Calculated properties

Calculations on C20H14N6PdS4 in P-1 with r²SCAN+rVV10 yield a hole effective mass m_h* at 8° from [100] of 5.0 m0, a hole eff. mass (14° from ab-plane normal) of 7.7 m0 and a hole effective mass m_h* at 10° from the b* axis of 14 m0.
Calculations on Rb2PaMoO6 in I4/mmm with r2SCAN yield an effective mass of holes in the a–b plane of 3.2 m0.
With r2SCAN, we obtain for RhAsS in Pmn2_1 a hole eff. mass (a direction) of 0.40 m0, a m_h* along c of 0.61 m0 and a hole eff. mass (b direction) of 0.78 m0.
Calculations on C36H34N2 in P-1 with r²SCAN+rVV10 yield a hole effective mass m_h* at 4° from [100] of 0.99 m0 and a hole effective mass m_h* at 19° from [001] of 12 m0.
With r²SCAN+rVV10, we obtain for MgAsS3 in C2/m an effective hole mass along a direction tilted 7° from the normal to the b–c plane of 1.3 m0, a hole eff. mass (b direction) of 1.5 m0 and a hole effective mass m_h* at 7° from [001] of 2.8 m0.
Calculations on AgNb13O33 in C2 with r2SCAN yield a hole eff. mass (b direction) of 1.5 m0 and a hole eff. mass (a direction) of 45 m0.
With r²SCAN+U, we obtain for Ca2MnAsO6 in P21/m a hole effective mass along a direction 8° from [10−1] of 3.6 m0, a hole effective mass along a direction 8° from [101] of 8.7 m0 and a hole eff. mass (b direction) of 13 m0.
With r²SCAN+rVV10, we obtain for C16H20CaO12P2 in P-1 a hole effective mass m_h* at 3° from the b* axis of 5.8 m0, a m_h* along c of 11 m0 and an effective mass of holes normal to the (100) plane of 48 m0.
With r2SCAN, we obtain for CaAgAlF6 in P-31c an effective mass of holes in the a–b plane of 8.9 m0 and a m_h* along c of 6.5 m0.
Calculations on PuHICl in R3m with r²SCAN+rVV10 yield an effective mass of holes in the a–b plane of 26 m0.
With r²SCAN+U, we obtain for YMo16O44 in P1 a m_h* along c of 3.4 m0 and a hole eff. mass (b direction) of 4.7 m0.
With r2SCAN, we obtain for AgIn2SbO6 in R3 an effective mass of holes in the a–b plane of 3.9 m0 and a m_h* along c of 31 m0.